Compound; Space group; System; Functional; Remark; Result
GaPO4; I-4; -; PBEsol; -; electron effective mass 0.56 m_0
In2Ga2SSe3; -; nanosheet, isotropic in-plane strain of +1.2%; HSE06@PBE; -; theoretical E_gap 2.14 eV
PbMoO2S; P4/mmm; -; MACE-MPA-0 (machine-learned potential); -; "Hill shear modulus 51.82 GPa; VRH Young's modulus 133.5 GPa; single-crystal elastic constant C11 266.0 GPa; single-crystal elastic constant C12 165.5 GPa; single-crystal elastic constant C13 26.24 GPa; single-crystal elastic constant C33 119.5 GPa"
Co2PtSi6; Immm; -; LDA; -; mean atomic volume 13.4 Å³/atom
TaMoN2; P-3m1; -; PBE; -; mean atomic volume 10.5 Å³/atom
AuHO2; -; nanosheet, +1.5% uniaxial strain along the shortest lattice vector; PBE0@PBE; -; theoretical E_gap 3.63 eV
Hf2ZrS6; C2/m; -; LDA; doubtful; electron effective mass 0.53 m_0
LiCaAlF6; P-31c; under biaxial strain of +2% in the (0001) plane; PBE; -; electron effective mass 0.59 m_0
NbWS2Se2; -; nanosheet; LDA; -; work function φ 5.90 eV
Sc4YAl2N7; R3m; at a pressure of 8 GPa; PBE; -; "length of lattice vector a 3.122 Å; cell length c 53.24 Å; crystallographic density D_x 4.665 g cm⁻³; average nearest-neighbour interatomic distance 2.183 Å; minimum first-shell coordination distance d_min of Al 2.116 Å; maximum distance from Al to its first-shell neighbors 2.119 Å"
Be2YNbSi2; P-3m1; under biaxial strain of +2% in the (0001) plane; PBEsol; -; "electronic DOS in a window of about ±0.2 eV centered on the Fermi energy 0.217 states/eV per atom; E_strain 10.19 meV/atom; avg. in-plane stress (+ = tension) 5.540 GPa"
YSc6AlN8; C2/m; +1.6% strain applied along the [001] axis; PBE; -; "E_strain 2.582 meV/atom; uniaxial tensile stress (negative in compression) 4.464 GPa"